Simulation summary

We ran r2SCAN+U on tetragonal LSAO (I4mm) and found that its volume per atom is 13 A^3/atom.
When KBS2 (C2/c) is calculated with DFT-HSE06, the HSE06 bulk modulus is 22 GPa, the shear modulus (HSE06) is 11 GPa and the E (HSE06) is 29 GPa.
We ran DFT-PBE on monoclinic FeCoSi2 (P21) and found that its net magnetization is 0.3 μB/atom.
When tetragonal LuAu2 (I4/mmm) is calculated with DFT-r2SCAN, the mass per unit volume is 15.91 g/cm³, the signed distance to the hull of all other phases (positive above) is -104 meV/atom, the atomization energy per atom is 4.64 eV per atom and the D(EF) is 0.31 per eV per atom.
We ran DFT-PBE on tetragonal dizirconium silicide (I4/mcm) and found that its net magnetization is 0.0 μB/atom.
When cubic Cs2TlBiBr6 (Fm-3m) is calculated with DFT-r2SCAN, the computed band-gap energy is 1.9 eV.
We ran DFT-HSE06 on tetragonal NaLu2TaO4F4 (I-42m) and found that its computed direct gap Eg^dir is 7.21 eV.
When Eu2RhH4 (I4/mmm) is calculated with DFT-r2SCAN, the volume per atom is 13 A^3/atom.